Calculated properties

hydroxylated anatase TiO2(001), with 4.7 terminal OH per nm², reaction OH* + phenol → OPh* + H2O (surface group's replacement), 1.28 nm² cell by HSE06-D3(BJ)//r2SCAN+rVV10 (remark: not checked against measurements) -> barrier height referenced to the adsorbed state 0.78 eV, ETS relative to separated reactants -0.26 eV, reverse activation barrier measured from the adsorbed final state 0.24 eV, ΔE‡_overall, largest rise from any state to a subsequent one, desorption step included 0.78 eV
hydroxylated α-cristobalite SiO2(101) with 4.9 single silanols per nm², reaction O-H* + Mn(MeCp)(CO)3 → O-Mn(CO)3* + MeCpH (first ligand exchange), 1.63 nm² supercell by ωB97M-V//r2SCAN+rVV10 (remark: r2SCAN+rVV10 missed its lab check on barriers; a higher saddle may lie on the way) -> barrier height referenced to the adsorbed state 2.40 eV, ETS relative to separated reactants 1.62 eV, reverse activation barrier measured from the adsorbed final state 0.70 eV, ΔE‡_overall, largest rise from any state to a subsequent one, desorption step included 2.44 eV
(0001)-oriented 4H-SiC in which every outermost silicon atom carries one hydrogen atom, etch step (*C)3Si• + CH2F2(g) → (*C)3SiF + CH2F(g) (the dangling bond taking F from CH2F2), cell area 0.98 nm² by HSE06-D3(BJ)//r2SCAN+rVV10 with a CCSD(T) cluster correction (remark: this method missed its lab check on barriers; on the hexagonally stacked one of this polytype's two terraces; semilocal DFT tends to lower or remove radicals' barriers) -> E_act (adsorbed reactants → TS) 1.18 eV, TS energy relative to isolated reactants 1.05 eV, E(TS) − E(adsorbed products) 2.75 eV, ΔE_overall (maximum of later-state minus earlier-state energy, incl. desorption) 1.18 eV
bare bixbyite In2O3(111), etch step Cl2(g) → Cl (on 1 In and 1 O) + Cl (on 2 In), with the surface's In-O parted (Cl2 breaking its Cl-Cl bond), 1.78 nm² cell by HSE06-D3(BJ)//r2SCAN+rVV10 (remark: not checked against measurements; a barrierless path may exist; a lower path may exist) -> E_act (adsorbed reactants → TS) 0.26 eV, TS energy relative to isolated reactants -0.28 eV, reverse barrier height 1.13 eV, overall activation barrier ΔE‡ (largest uphill difference between any state and a subsequent one) 0.26 eV
dimer-reconstructed Si(100)-(2×1) surface with each dimer atom capped by one I, etch step (*Si)2(*SiI)SiI + I(g) → Si-I-Si, with the radical bridging the two atoms whose bond has parted (I• breaking the Si-Si back bond), 1.18 nm² supercell by r2SCAN+rVV10 (remark: this method missed its lab check on barriers; a higher saddle may lie on the way; a lower path may exist; includes the strain of a crowded layer; its electronic state is in doubt; semilocal DFT tends to lower or remove radicals' barriers; the saddle may be that of another motion) -> E(TS) − E(adsorbed state) 1.54 eV, reverse activation energy from an intermediate 0.12 eV, Ea,overall (largest rise from any state to a later one) 1.54 eV
otherwise hydrogen-terminated diamond (110), reaction PH2* → PH* + H* (decomposition of an adsorbed fragment; the group's H moves to a surface C atom that is bonded to its site) at two bonded surface atoms (C-PH2 and bare C), cell area 1.07 nm² by RPBE//r2SCAN+rVV10 (remark: r2SCAN+rVV10 missed its lab check on barriers) -> Ea 0.68 eV, activation barrier for the reverse reaction 1.29 eV
Ge(100)-(2×1), with one H on each dimer atom, etch step (*Ge)2(*GeH)GeCl + HCl(g) → (*Ge)2GeCl2 + *GeH2 (HCl breaking the Ge-Ge dimer bond), 1.28 nm² cell by HSE06-D3(BJ)//r2SCAN+rVV10 with a ωB97M-V cluster correction (remark: r2SCAN+rVV10 missed its lab check on barriers) -> E_act (adsorbed reactants → TS) 1.76 eV, TS energy relative to isolated reactants 1.52 eV, reverse barrier height 1.64 eV
hydrogen-covered GaN(0001), reaction GeH4(g) + H* → GeH3* + H2(g) (exchange with a surface group; the molecule's H atom bonds to the surface group's H atom, and the rest of the molecule stays on the surface) at a surface Ga atom, H adatoms at 0.75 per surface atom, 1.05 nm² cell by HSE06-D3(BJ)//r2SCAN+rVV10 (remark: not checked against measurements) -> barrier height referenced to the adsorbed state 1.01 eV, ETS relative to separated reactants 0.26 eV, reverse activation barrier measured from the adsorbed final state 0.79 eV